DFT results

## SrMg$_{2}$InGe (I4mm, #107), Pb atom occupying a Mg lattice site, 1 in 10
HLE17 results
mean density of states in a window of roughly ±0.4 eV centred on E$_{F}$: 0.356 states/eV per atom

## 4Ha-NbSe$_{2}$, Br atom occupying a Se lattice site (site 1 of 4), 1 in 24
PET-OMat-S (machine-learned potential) results
remark: doubtful: it includes the strain energy of another functional's geometry
ΔE$_{sub}$: -0.48 eV

## Ti6C5 (C2/m), (110) surface, 8.7 Å film
vdW-DF3-opt1 results
theoretical band gap: 0.00 eV

## CaTlSbCl6 (P312), (11-20) surface, 14.0 Å film
PBEsol results
surface formation energy: 0.19 J/m2